DFT results

r2SCAN+rVV10 gives the etch step *WCl + *Cl → WCl2(g) (the W is an adatom, and takes Cl from the terrace) on W(110) at a terrace loading of 0.9 Cl/nm² (cell area 1.13 nm²) a r(W-Cl) at the TS, bond formed of 2.85 Å, a W–Cl distance at the saddle point, shorter of two bonds broken by the reaction of 2.65 Å, a r‡(W-Cl), longer of two cleaved bonds of 4.23 Å and a lower limit of the imaginary vibrational frequency at the transition state of 65 1/cm.